First-principles data

Cd$_{2}$OS in Cm, point defect V$_{\mathrm{O}}^{×}$ (site 1 of 2), 32-atom cell, from the pure elements by r2SCAN+D3(BJ)-ATM => formation energy 2.96 eV
Al8PAs7 in R3, neutral P interstitial, 64-atom cell, from the pure elements by r2SCAN+D3(BJ) (remark: doubtful: it includes the strain energy of another functional's geometry) => formation energy 2.24 eV